{"formula": "Si(100)-(2×1), with one F on each dimer atom", "case": "surface Si atom (bonded to 3 Si, and to N of the adsorbate; 1.4 Å below the adsorbate-free surface's top heavy atom) beside reacted HfCp(NMe2)3 (split into C9H17FHfN2 (with F from the slab, with no bond to the surface) and C2H6N (on Si)), coverage 0.85 per nm²", "xc": "r²SCAN+rVV10", "remark": "other products may be lower", "shortest bond length Si-Si [Å]": 2.36, "longest bond length Si-Si [Å]": 2.43, "bond length Si-N (to the adsorbate) [Å]": 1.71}